Relaxed structures from a DFT study of a neutral In atom on Si's site in clean Si(001)-2×1, strained by +1.5% in its plane

They can include metastable forms and reference structures, such as a clean host or a free molecule. Learned potentials proposed many of the starting structures, and made any amorphous part.

A slab (H32InSi223, net moment 1 μB), relaxed in r2SCAN+rVV10 with the first 64 atoms held:
256
Lattice="15.6054 0 0 0 15.6054 0 0 0 30" pbc="T T F"
H 1.144 1.951 6
H 2.758 1.951 6
H 5.045 1.951 6
H 6.659 1.951 6
H 8.946 1.951 6
H 10.56 1.951 6
H 12.848 1.951 6
H 14.462 1.951 6
H 1.144 5.852 6
H 2.758 5.852 6
H 5.045 5.852 6
H 6.659 5.852 6
H 8.946 5.852 6
H 10.56 5.852 6
H 12.848 5.852 6
H 14.462 5.852 6
H 1.144 9.753 6
H 2.758 9.753 6
H 5.045 9.753 6
H 6.659 9.753 6
H 8.946 9.753 6
H 10.56 9.753 6
H 12.848 9.753 6
H 14.462 9.753 6
H 1.144 13.655 6
H 2.758 13.655 6
H 5.045 13.655 6
H 6.659 13.655 6
H 8.946 13.655 6
H 10.56 13.655 6
H 12.848 13.655 6
H 14.462 13.655 6
Si 0 1.951 6.955
Si 3.901 1.951 6.955
Si 7.803 1.951 6.955
Si 11.704 1.951 6.955
Si 0 5.852 6.955
Si 3.901 5.852 6.955
Si 7.803 5.852 6.955
Si 11.704 5.852 6.955
Si 0 9.753 6.955
Si 3.901 9.753 6.955
Si 7.803 9.753 6.955
Si 11.704 9.753 6.955
Si 0 13.655 6.955
Si 3.901 13.655 6.955
Si 7.803 13.655 6.955
Si 11.704 13.655 6.955
Si 0 0 8.3
Si 3.901 0 8.3
Si 7.803 0 8.3
Si 11.704 0 8.3
Si 0 3.901 8.3
Si 3.901 3.901 8.3
Si 7.803 3.901 8.3
Si 11.704 3.901 8.3
Si 0 7.803 8.3
Si 3.901 7.803 8.3
Si 7.803 7.803 8.3
Si 11.704 7.803 8.3
Si 0 11.704 8.3
Si 3.901 11.704 8.3
Si 7.803 11.704 8.3
Si 11.704 11.704 8.3
Si 1.951 0 9.639
Si 5.852 0 9.646
Si 9.753 0 9.639
Si 13.655 0 9.639
Si 1.95 3.901 9.64
Si 5.852 3.901 9.647
Si 9.753 3.901 9.639
Si 13.654 3.901 9.646
Si 1.951 7.803 9.64
Si 5.852 7.803 9.647
Si 9.754 7.803 9.64
Si 13.655 7.803 9.645
Si 1.95 11.704 9.64
Si 5.852 11.704 9.647
Si 9.753 11.704 9.639
Si 13.654 11.705 9.646
Si 1.951 1.949 10.981
Si 5.852 1.95 10.992
Si 9.752 1.95 10.98
Si 13.654 1.946 10.986
Si 1.951 5.852 10.981
Si 5.852 5.852 10.994
Si 9.753 5.852 10.98
Si 13.654 5.852 10.991
Si 1.951 9.753 10.981
Si 5.852 9.753 10.994
Si 9.753 9.754 10.98
Si 13.654 9.753 10.991
Si 1.952 13.656 10.981
Si 5.853 13.656 10.992
Si 9.752 13.656 10.98
Si 13.655 13.66 10.986
Si 0.003 1.945 12.325
Si 7.81 1.949 12.331
Si 11.699 1.946 12.323
Si 3.896 1.95 12.331
Si 0.006 5.852 12.329
Si 3.894 5.852 12.332
Si 7.811 5.852 12.332
Si 11.696 5.852 12.329
Si 0.006 9.753 12.329
Si 3.894 9.754 12.332
Si 7.811 9.752 12.332
Si 11.697 9.754 12.329
Si 0.004 13.66 12.325
Si 3.896 13.656 12.331
Si 7.81 13.655 12.331
Si 11.699 13.66 12.323
Si 0.007 0 13.678
Si 3.89 0 13.678
Si 7.81 0 13.678
Si 11.686 0 13.675
Si 0.009 3.894 13.664
Si 3.895 3.9 13.675
Si 7.817 3.9 13.674
Si 11.702 3.894 13.664
Si 0.007 7.802 13.676
Si 3.887 7.803 13.676
Si 7.81 7.802 13.678
Si 11.687 7.803 13.673
Si 0.009 11.711 13.663
Si 3.895 11.706 13.675
Si 7.817 11.705 13.674
Si 11.702 11.713 13.664
Si 1.949 0 15.045
Si 5.85 0 15.003
Si 13.645 0 14.996
Si 1.945 3.891 15.028
Si 5.858 3.905 14.998
Si 9.768 3.891 15.028
Si 13.659 3.901 14.99
Si 1.946 7.803 15.044
Si 5.847 7.803 14.998
Si 9.751 7.803 15.045
Si 13.647 7.803 14.994
Si 1.945 11.714 15.028
Si 5.858 11.7 14.998
Si 9.768 11.715 15.028
Si 13.659 11.704 14.99
Si 9.747 0 15.051
Si 5.853 1.955 16.334
Si 13.652 1.954 16.328
Si 5.851 5.854 16.334
Si 13.654 5.851 16.328
Si 5.851 9.751 16.334
Si 13.654 9.754 16.328
Si 5.853 13.65 16.334
Si 13.652 13.652 16.327
Si 1.955 1.951 16.397
Si 9.748 1.954 16.403
Si 1.942 5.834 16.379
Si 9.763 5.832 16.379
Si 1.942 9.771 16.379
Si 9.763 9.773 16.379
Si 1.955 13.654 16.397
Si 9.747 13.652 16.403
Si 3.942 1.955 17.716
Si 7.762 1.958 17.724
Si 11.737 1.956 17.709
Si 15.569 1.951 17.701
Si 3.915 5.846 17.688
Si 7.79 5.846 17.684
Si 11.741 5.853 17.708
Si 15.568 5.855 17.704
Si 3.915 9.759 17.688
Si 7.79 9.76 17.684
Si 11.741 9.752 17.707
Si 15.568 9.751 17.704
Si 3.942 13.649 17.716
Si 7.762 13.648 17.724
Si 11.737 13.649 17.708
Si 15.57 13.655 17.7
Si 11.781 0 19.042
Si 15.579 0 19.043
Si 15.533 3.902 19.04
Si 3.889 7.802 18.982
Si 7.874 7.803 18.974
Si 15.533 11.705 19.04
Si 3.983 0 19.055
Si 7.759 0 19.066
Si 3.935 3.908 19.061
Si 7.711 3.917 19.067
Si 11.733 3.909 19.062
Si 11.806 7.803 19.059
Si 15.571 7.803 19.061
Si 3.935 11.697 19.061
Si 7.71 11.689 19.067
Si 11.732 11.697 19.061
Si 1.983 0 20.275
Si 9.784 -0.001 20.27
Si 1.919 3.903 20.275
Si 9.714 3.902 20.289
Si 1.968 7.802 20.275
Si 9.81 7.803 20.259
Si 1.919 11.702 20.275
Si 9.714 11.704 20.288
Si 5.871 0 20.538
Si 13.685 0 20.491
Si 5.813 3.87 20.548
Si 13.636 3.892 20.501
Si 13.692 7.803 20.504
Si 5.814 11.735 20.548
Si 13.636 11.713 20.5
In 5.897 7.803 20.587
Si 9.755 1.946 21.595
Si 1.941 1.952 21.586
Si 1.968 5.848 21.599
Si 9.726 5.871 21.608
Si 9.726 9.735 21.607
Si 1.968 9.756 21.599
Si 1.942 13.653 21.585
Si 9.755 13.657 21.596
Si 5.833 1.933 21.923
Si 13.663 1.94 21.887
Si 13.702 5.846 21.883
Si 13.701 9.76 21.883
Si 5.834 13.672 21.924
Si 13.663 13.665 21.887
Si 5.82 5.699 22.05
Si 5.822 9.906 22.05
Si 11.606 1.821 23.11
Si 3.753 1.857 23.143
Si 0.108 2.047 23.119
Si 7.919 2.036 23.136
Si 0.138 5.736 23.134
Si 11.637 5.862 23.088
Si 11.635 9.746 23.087
Si 0.138 9.868 23.134
Si 0.108 13.56 23.117
Si 7.92 13.567 23.137
Si 3.754 13.749 23.143
Si 11.606 13.783 23.111
Si 7.894 5.684 23.185
Si 3.758 5.899 23.202
Si 3.759 9.707 23.202
Si 7.895 9.926 23.186
Si 0.986 0.001 23.855
Si 8.827 -0.001 23.851
Si 10.739 3.843 23.876
Si 2.828 3.879 23.926
Si 0.99 7.803 23.872
Si 8.609 7.805 23.877
Si 2.83 11.728 23.925
Si 10.736 11.763 23.878
Si 10.902 7.804 24.177
Si 3.206 0 24.544
Si 3.209 7.803 24.548
Si 11.055 0 24.554
Si 0.593 3.876 24.57
Si 8.532 3.857 24.562
Si 0.595 11.73 24.567
Si 8.53 11.75 24.572

A slab (H32InSi223, net moment 1 μB), relaxed in r2SCAN+rVV10 with the first 64 atoms held:
256
Lattice="15.6054 0 0 0 15.6054 0 0 0 30" pbc="T T F"
H 1.144 1.951 6
H 2.758 1.951 6
H 5.045 1.951 6
H 6.659 1.951 6
H 8.946 1.951 6
H 10.56 1.951 6
H 12.848 1.951 6
H 14.462 1.951 6
H 1.144 5.852 6
H 2.758 5.852 6
H 5.045 5.852 6
H 6.659 5.852 6
H 8.946 5.852 6
H 10.56 5.852 6
H 12.848 5.852 6
H 14.462 5.852 6
H 1.144 9.753 6
H 2.758 9.753 6
H 5.045 9.753 6
H 6.659 9.753 6
H 8.946 9.753 6
H 10.56 9.753 6
H 12.848 9.753 6
H 14.462 9.753 6
H 1.144 13.655 6
H 2.758 13.655 6
H 5.045 13.655 6
H 6.659 13.655 6
H 8.946 13.655 6
H 10.56 13.655 6
H 12.848 13.655 6
H 14.462 13.655 6
Si 0 1.951 6.955
Si 3.901 1.951 6.955
Si 7.803 1.951 6.955
Si 11.704 1.951 6.955
Si 0 5.852 6.955
Si 3.901 5.852 6.955
Si 7.803 5.852 6.955
Si 11.704 5.852 6.955
Si 0 9.753 6.955
Si 3.901 9.753 6.955
Si 7.803 9.753 6.955
Si 11.704 9.753 6.955
Si 0 13.655 6.955
Si 3.901 13.655 6.955
Si 7.803 13.655 6.955
Si 11.704 13.655 6.955
Si 0 0 8.3
Si 3.901 0 8.3
Si 7.803 0 8.3
Si 11.704 0 8.3
Si 0 3.901 8.3
Si 3.901 3.901 8.3
Si 7.803 3.901 8.3
Si 11.704 3.901 8.3
Si 0 7.803 8.3
Si 3.901 7.803 8.3
Si 7.803 7.803 8.3
Si 11.704 7.803 8.3
Si 0 11.704 8.3
Si 3.901 11.704 8.3
Si 7.803 11.704 8.3
Si 11.704 11.704 8.3
Si 1.951 0 9.639
Si 5.852 0 9.646
Si 9.753 0 9.639
Si 13.654 0 9.639
Si 1.951 3.901 9.639
Si 5.852 3.901 9.647
Si 9.754 3.901 9.64
Si 13.655 3.901 9.646
Si 1.95 7.803 9.64
Si 5.852 7.803 9.647
Si 9.753 7.803 9.64
Si 13.655 7.803 9.645
Si 1.951 11.704 9.639
Si 5.852 11.704 9.647
Si 9.754 11.704 9.64
Si 13.655 11.704 9.646
Si 1.952 1.95 10.98
Si 5.851 1.95 10.992
Si 9.752 1.949 10.981
Si 13.655 1.945 10.986
Si 1.951 5.852 10.98
Si 5.852 5.852 10.994
Si 9.753 5.852 10.981
Si 13.655 5.852 10.991
Si 1.951 9.754 10.98
Si 5.852 9.753 10.994
Si 9.753 9.754 10.981
Si 13.655 9.753 10.992
Si 1.952 13.656 10.98
Si 5.852 13.656 10.992
Si 9.753 13.656 10.981
Si 13.655 13.66 10.986
Si 0.005 1.945 12.323
Si 7.808 1.95 12.331
Si 11.7 1.945 12.325
Si 3.894 1.95 12.331
Si 0.007 5.851 12.329
Si 3.893 5.853 12.332
Si 7.81 5.852 12.332
Si 11.698 5.852 12.329
Si 0.008 9.754 12.329
Si 3.893 9.753 12.332
Si 7.81 9.753 12.332
Si 11.698 9.754 12.329
Si 0.005 13.66 12.323
Si 3.894 13.656 12.331
Si 7.808 13.655 12.331
Si 11.701 13.661 12.325
Si 0.018 -0.001 13.675
Si 3.894 0 13.678
Si 7.814 0 13.678
Si 11.697 0 13.678
Si 0.002 3.893 13.664
Si 3.887 3.901 13.674
Si 7.809 3.9 13.675
Si 11.695 3.895 13.664
Si 0.017 7.802 13.673
Si 3.894 7.803 13.678
Si 7.817 7.802 13.676
Si 11.697 7.803 13.676
Si 0.002 11.712 13.664
Si 3.887 11.705 13.674
Si 7.809 11.705 13.675
Si 11.695 11.712 13.664
Si 5.854 0 15.003
Si 9.755 0 15.045
Si 13.664 0 14.996
Si 1.936 3.89 15.028
Si 5.846 3.905 14.998
Si 9.759 3.892 15.028
Si 13.65 3.901 14.99
Si 1.954 7.803 15.045
Si 5.857 7.803 14.998
Si 9.758 7.803 15.044
Si 13.662 7.803 14.994
Si 1.936 11.715 15.028
Si 5.846 11.7 14.998
Si 9.759 11.714 15.028
Si 13.65 11.704 14.991
Si 1.957 0 15.05
Si 5.851 1.955 16.334
Si 13.657 1.953 16.327
Si 5.853 5.854 16.334
Si 13.655 5.851 16.328
Si 5.853 9.752 16.334
Si 13.655 9.754 16.328
Si 5.851 13.65 16.334
Si 13.657 13.652 16.328
Si 1.957 1.953 16.403
Si 9.749 1.951 16.398
Si 1.941 5.832 16.378
Si 9.762 5.834 16.379
Si 1.941 9.773 16.379
Si 9.762 9.771 16.379
Si 1.956 13.652 16.403
Si 9.749 13.654 16.398
Si 3.942 1.958 17.724
Si 7.762 1.956 17.716
Si 11.74 1.95 17.7
Si 15.573 1.956 17.708
Si 3.914 5.845 17.684
Si 7.788 5.847 17.689
Si 11.741 5.855 17.704
Si 15.568 5.853 17.707
Si 11.741 9.75 17.704
Si 3.914 9.76 17.685
Si 7.789 9.76 17.689
Si 15.569 9.752 17.707
Si 3.942 13.647 17.724
Si 15.573 13.65 17.709
Si 7.762 13.65 17.716
Si 11.74 13.655 17.7
Si 11.73 0 19.043
Si 15.529 0 19.042
Si 11.777 3.901 19.04
Si 3.831 7.802 18.974
Si 7.815 7.803 18.983
Si 11.777 11.704 19.04
Si 3.945 0 19.066
Si 7.721 0 19.056
Si 3.993 3.916 19.067
Si 7.769 3.908 19.061
Si 15.577 3.908 19.06
Si 11.739 7.803 19.061
Si 15.504 7.802 19.059
Si 3.993 11.689 19.068
Si 7.769 11.698 19.061
Si 15.577 11.697 19.061
Si 1.921 0 20.27
Si 9.722 0 20.275
Si 1.99 3.902 20.288
Si 9.785 3.903 20.275
Si 1.894 7.802 20.259
Si 9.737 7.803 20.276
Si 1.99 11.703 20.289
Si 9.785 11.703 20.275
Si 5.833 0 20.539
Si 13.625 0 20.49
Si 5.89 3.87 20.548
Si 13.674 3.893 20.499
Si 13.618 7.802 20.503
Si 5.891 11.736 20.549
Si 13.674 11.713 20.5
In 5.807 7.802 20.588
Si 1.951 1.948 21.596
Si 9.763 1.953 21.585
Si 9.737 5.849 21.599
Si 1.98 5.87 21.607
Si 1.979 9.735 21.608
Si 9.737 9.758 21.599
Si 1.95 13.658 21.595
Si 9.764 13.654 21.586
Si 5.87 1.933 21.925
Si 13.647 1.94 21.886
Si 13.609 5.845 21.882
Si 13.609 9.76 21.883
Si 5.87 13.672 21.925
Si 13.647 13.665 21.886
Si 5.882 5.699 22.05
Si 5.882 9.907 22.051
Si 0.097 1.822 23.109
Si 7.951 1.857 23.144
Si 3.784 2.038 23.138
Si 11.598 2.046 23.117
Si 11.568 5.736 23.134
Si 0.069 5.861 23.086
Si 0.068 9.743 23.087
Si 11.567 9.87 23.134
Si 3.784 13.568 23.138
Si 11.598 13.559 23.118
Si 7.951 13.748 23.144
Si 0.098 13.783 23.109
Si 3.808 5.68 23.188
Si 7.946 5.896 23.202
Si 7.946 9.709 23.202
Si 3.808 9.924 23.188
Si 2.875 0 23.852
Si 10.72 0 23.855
Si 0.967 3.843 23.877
Si 8.877 3.877 23.927
Si 3.092 7.802 23.876
Si 10.717 7.803 23.87
Si 8.878 11.728 23.927
Si 0.966 11.761 23.876
Si 0.8 7.802 24.18
Si 8.5 0 24.544
Si 8.5 7.802 24.541
Si 0.646 -0.001 24.554
Si 3.174 3.856 24.574
Si 11.113 3.875 24.568
Si 3.173 11.749 24.571
Si 11.114 11.73 24.57

A slab (H32InSi223, net moment 1 μB), relaxed in r2SCAN+rVV10 with the first 64 atoms held:
256
Lattice="15.6054 0 0 0 15.6054 0 0 0 30" pbc="T T F"
H 1.144 1.951 6
H 2.758 1.951 6
H 5.045 1.951 6
H 6.659 1.951 6
H 8.946 1.951 6
H 10.56 1.951 6
H 12.848 1.951 6
H 14.462 1.951 6
H 1.144 5.852 6
H 2.758 5.852 6
H 5.045 5.852 6
H 6.659 5.852 6
H 8.946 5.852 6
H 10.56 5.852 6
H 12.848 5.852 6
H 14.462 5.852 6
H 1.144 9.753 6
H 2.758 9.753 6
H 5.045 9.753 6
H 6.659 9.753 6
H 8.946 9.753 6
H 10.56 9.753 6
H 12.848 9.753 6
H 14.462 9.753 6
H 1.144 13.655 6
H 2.758 13.655 6
H 5.045 13.655 6
H 6.659 13.655 6
H 8.946 13.655 6
H 10.56 13.655 6
H 12.848 13.655 6
H 14.462 13.655 6
Si 0 1.951 6.955
Si 3.901 1.951 6.955
Si 7.803 1.951 6.955
Si 11.704 1.951 6.955
Si 0 5.852 6.955
Si 3.901 5.852 6.955
Si 7.803 5.852 6.955
Si 11.704 5.852 6.955
Si 0 9.753 6.955
Si 3.901 9.753 6.955
Si 7.803 9.753 6.955
Si 11.704 9.753 6.955
Si 0 13.655 6.955
Si 3.901 13.655 6.955
Si 7.803 13.655 6.955
Si 11.704 13.655 6.955
Si 0 0 8.3
Si 3.901 0 8.3
Si 7.803 0 8.3
Si 11.704 0 8.3
Si 0 3.901 8.3
Si 3.901 3.901 8.3
Si 7.803 3.901 8.3
Si 11.704 3.901 8.3
Si 0 7.803 8.3
Si 3.901 7.803 8.3
Si 7.803 7.803 8.3
Si 11.704 7.803 8.3
Si 0 11.704 8.3
Si 3.901 11.704 8.3
Si 7.803 11.704 8.3
Si 11.704 11.704 8.3
Si 1.951 0 9.64
Si 5.854 0 9.648
Si 9.754 0 9.64
Si 13.653 0 9.648
Si 1.951 3.902 9.638
Si 5.853 3.901 9.646
Si 9.753 3.902 9.639
Si 13.654 3.901 9.646
Si 1.951 7.803 9.636
Si 5.853 7.803 9.645
Si 9.754 7.803 9.638
Si 13.654 7.803 9.645
Si 1.951 11.704 9.638
Si 5.853 11.704 9.646
Si 9.753 11.704 9.639
Si 13.654 11.704 9.646
Si 1.951 1.952 10.979
Si 5.855 1.952 10.994
Si 9.754 1.952 10.981
Si 13.652 1.952 10.994
Si 1.951 5.854 10.976
Si 5.854 5.853 10.991
Si 9.753 5.853 10.979
Si 13.653 5.853 10.991
Si 1.951 9.752 10.976
Si 5.854 9.752 10.991
Si 9.753 9.752 10.979
Si 13.653 9.752 10.991
Si 1.951 13.653 10.979
Si 5.855 13.654 10.994
Si 9.754 13.654 10.981
Si 13.652 13.654 10.994
Si 0.007 1.952 12.328
Si 3.895 1.952 12.328
Si 7.814 1.954 12.335
Si 11.694 1.955 12.335
Si 0.007 5.855 12.324
Si 3.894 5.855 12.324
Si 7.812 5.855 12.33
Si 11.694 5.855 12.33
Si 0.007 9.75 12.324
Si 3.894 9.751 12.324
Si 7.812 9.75 12.33
Si 11.695 9.751 12.33
Si 0.007 13.653 12.328
Si 3.895 13.654 12.328
Si 7.814 13.651 12.335
Si 11.693 13.651 12.335
Si 0.013 0 13.669
Si 3.887 0 13.671
Si 7.813 0 13.675
Si 11.691 0 13.674
Si 0.012 3.907 13.666
Si 3.892 3.907 13.667
Si 7.82 3.909 13.678
Si 11.692 3.909 13.679
Si 0.008 7.802 13.67
Si 3.888 7.803 13.67
Si 7.813 7.802 13.678
Si 11.689 7.803 13.677
Si 0.012 11.698 13.666
Si 3.892 11.699 13.667
Si 7.82 11.696 13.678
Si 11.692 11.697 13.679
Si 1.95 0 15.043
Si 5.848 0 14.989
Si 9.752 0 15.045
Si 13.656 0 14.985
Si 1.952 3.903 15.03
Si 5.854 3.912 14.987
Si 13.659 3.912 14.99
Si 1.948 7.803 15.036
Si 5.848 7.803 14.992
Si 13.652 7.803 14.992
Si 1.952 11.702 15.03
Si 5.854 11.694 14.987
Si 13.659 11.693 14.99
Si 9.756 3.919 15.057
Si 9.751 7.803 15.051
Si 9.756 11.686 15.057
Si 5.841 1.96 16.311
Si 13.669 1.957 16.309
Si 5.849 5.858 16.331
Si 13.656 5.861 16.333
Si 5.849 9.748 16.331
Si 13.656 9.745 16.334
Si 5.841 13.645 16.311
Si 13.669 13.648 16.309
Si 1.95 1.959 16.389
Si 9.756 1.959 16.394
Si 1.948 5.849 16.385
Si 9.753 5.872 16.43
Si 9.753 9.734 16.429
Si 1.948 9.756 16.384
Si 1.95 13.646 16.389
Si 9.755 13.647 16.394
Si 3.936 1.962 17.698
Si 7.754 1.967 17.684
Si 11.759 1.962 17.681
Si 15.572 1.959 17.7
Si 3.929 5.851 17.699
Si 7.755 5.876 17.732
Si 11.75 5.876 17.735
Si 15.575 5.854 17.703
Si 7.754 9.731 17.731
Si 11.75 9.728 17.735
Si 3.929 9.754 17.698
Si 15.575 9.752 17.703
Si 3.936 13.642 17.698
Si 7.753 13.639 17.683
Si 11.758 13.643 17.681
Si 15.572 13.648 17.7
Si 3.941 0 19.019
Si 7.728 0 18.995
Si 11.807 0 18.999
Si 15.584 0 19.028
Si 7.71 3.914 19.046
Si 11.775 3.908 19.04
Si 15.551 3.909 19.049
Si 0.014 7.803 19.042
Si 3.908 7.803 19.031
Si 7.709 11.692 19.045
Si 11.775 11.696 19.04
Si 15.55 11.697 19.049
Si 3.928 3.911 19.051
Si 7.628 7.804 19.118
Si 11.902 7.802 19.124
Si 3.928 11.694 19.052
Si 9.768 0 20.145
Si 9.741 3.821 20.206
Si 9.74 11.786 20.206
Si 1.966 0 20.283
Si 1.933 3.905 20.299
Si 1.968 7.803 20.305
Si 1.932 11.701 20.299
Si 5.842 0 20.453
Si 13.695 0 20.474
Si 5.821 3.917 20.514
Si 13.652 3.91 20.513
Si 5.747 7.802 20.508
Si 13.788 7.803 20.525
Si 5.821 11.687 20.513
Si 13.652 11.695 20.512
In 9.763 7.803 20.572
Si 9.779 1.876 21.465
Si 9.779 13.73 21.465
Si 1.948 1.948 21.59
Si 1.956 5.853 21.606
Si 1.955 9.754 21.606
Si 1.948 13.658 21.59
Si 5.788 1.939 21.846
Si 5.788 13.666 21.846
Si 13.695 1.942 21.865
Si 5.788 5.87 21.911
Si 13.725 5.862 21.913
Si 5.788 9.735 21.911
Si 13.725 9.744 21.912
Si 13.694 13.663 21.865
Si 9.773 5.322 21.984
Si 9.772 10.286 21.984
Si 7.902 1.977 22.947
Si 7.902 13.628 22.946
Si 11.585 1.865 22.984
Si 11.585 13.741 22.984
Si 3.763 1.846 23.122
Si 0.129 2.041 23.12
Si 0.129 13.563 23.121
Si 3.763 13.759 23.122
Si 0.156 5.752 23.15
Si 3.754 5.953 23.155
Si 7.804 6.089 23.211
Si 11.727 6.076 23.234
Si 7.804 9.516 23.211
Si 11.726 9.529 23.233
Si 3.754 9.652 23.155
Si 0.156 9.855 23.151
Si 0.996 -0.001 23.824
Si 8.888 0 23.758
Si 2.909 3.893 23.834
Si 2.908 11.712 23.834
Si 8.627 4.027 23.892
Si 10.948 3.989 23.851
Si 1.008 7.803 23.852
Si 8.627 11.579 23.893
Si 10.948 11.617 23.851
Si 11.088 0 24.436
Si 3.222 0 24.544
Si 0.687 3.884 24.542
Si 0.686 11.721 24.544
Si 3.227 7.803 24.574
Si 8.549 7.802 24.612
Si 10.991 7.803 24.644
